Calculated properties

r2SCAN+U run on Co2Ag3F7 (space group P1, no. 1) finished: formation energy = -1.75 eV per atom
r2SCAN run on AuBiGd4O4 (space group Cmmm, no. 65) finished: formation energy = -2.84 eV per atom
r2SCAN run on ReW2VB4 (space group Pmm2, no. 25) finished: formation energy = -0.47 eV per atom
r2SCAN+U+rVV10 run on V8O7F2 (space group P-3m1, no. 164) finished: formation energy = -2.27 eV per atom
r2SCAN run on CoLiAs (space group P4/nmm, no. 129) finished: formation energy = -0.47 eV per atom
r2SCAN run on Li2GaAlO4 (space group R3m) finished: formation energy = -2.52 eV per atom
r2SCAN run on FeMn3GeAs (space group P4mm, no. 99) finished: formation energy = -0.12 eV per atom
PBE run on Os3WTi2Si3 (space group Cm, no. 8) finished: formation energy = -0.55 eV per atom
r2SCAN run on Mo2MgEuN4 (space group P-3m1, no. 164) finished: formation energy = -0.97 eV per atom
r2SCAN run on AuCu3-type Ga3Sc finished: formation energy = -0.51 eV per atom
PBE run on BeLi2Br4 (space group I-42m, no. 121) finished: formation energy = -1.34 eV per atom
HSEsol run on SnTe (space group Pm-3m, no. 221) finished: formation energy = -0.02 eV per atom; vs measured: SnTe (Fm-3m): formation enthalpy -60.7 kJ/mol, or -0.315 eV/atom (298 K)